Calculations on Mg2RhH6 (Fm-3m, No. 225) with GGA-PBE yield a ΔE_f of -0.22 eV/atom.